Calculations on Ca2LaSbO6 [P21/c] with mBJ yield a calculated direct band gap of 5.016 eV.